PbZrSe3 (P4mm) / DFT-PBE / volume 31.6 Å³ per atom
rhombohedral Sb (R-3m), +1% uniaxial strain along [11-20] / PET-MAD-S 1.6 (machine-learned potential) / energy relative to the unstrained cell 0.521 meV/atom / uniaxial stress, positive in tension 0.543 GPa
NaHF2 (R-3m), -3.6% uniaxial strain along [0001] / DFT-PBEsol (remark: doubtful; without LO-TO splitting) / highest zone-center phonon frequency 1892 cm⁻¹ [experiment: unstrained NaHF2 (R-3m): highest zone-centre phonon 1500 cm⁻¹ (A2u, HF2 asymmetric stretch, broad band, vibrational and neutron spectroscopy)]
HfPtSe₂Te₂ (P2/m, #10) / rVV10 / lattice constant a 6.506 Å / lattice constant b 3.897 Å / lattice constant c 6.869 Å / density 7.952 g/cm³ / mean distance to the nearest neighbour 2.687 Å / β of the conventional cell 109.4 °
Hf₅S₃Se₇ (P3m1, #156) / DFT-HSE06 / theoretical band gap 0.98 eV
Mg3P2 (P-3m1) / r2SCAN+D3(BJ) / formation energy -0.80 eV per atom [experiment: Mg3P2 (cubic, Ia-3): formation enthalpy -466 kJ/mol, or -0.966 eV/atom]
Ta₂ZrCN₂ (Cm, #8) / SCAN / density of states within about 0.4 eV of the Fermi level 0.385 states/eV per atom
YInGeSiO7 (P1), +2% biaxial strain in the (001) plane / HSE06@PBE / theoretical smallest direct gap 4.666 eV
SiGe5P8 (Pm) / PET-OMat-S (machine-learned potential) (remark: without LO-TO splitting) / highest zone-center phonon frequency 487 cm⁻¹
Zr₄Al₂CO (P3̄m1, #164) / DFT-PBEsol / density of states at the Fermi level 0.437 states/eV per atom
SrCaTi2O6 (I-42m), -4.5% biaxial strain in the (001) plane / DFT-PBE / theoretical band gap 2.35 eV
Ge3CoP3 (P21) / DFT-PBE / formation energy -0.21 eV per atom